Simulation summary

[RPBE//r2SCAN+rVV10] α-cristobalite SiO2(101) at a hydroxyl coverage of 4.9 nm⁻² (one OH per silanol Si), reaction Sn-O-H* + InMe3 → Sn-O-InMe2* + CH4 (next cycle's ligand exchange; following O-H* + SnCl4 → O-SnCl3* + HCl and then O-SnCl3* + H2O → O-SnCl2(OH)* + HCl and then O-SnCl2(OH)* + H2O → O-SnCl(OH)2* + HCl and then O-SnCl(OH)2* + H2O → O-Sn(OH)3* + HCl; the grafted Sn is bonded to one O and one OH of the surface), cell area 1.63 nm² (remark: r2SCAN+rVV10 missed its lab check on barriers; other bonds change too; the starting surface has a lower form): intrinsic activation energy (adsorbed state to transition state) = 0.49 eV, TS energy relative to isolated reactants = 0.65 eV, reverse barrier from the adsorbed products = 1.69 eV, overall barrier for reaction and desorption, taken as the largest uphill energy difference from any earlier to any later state = 0.65 eV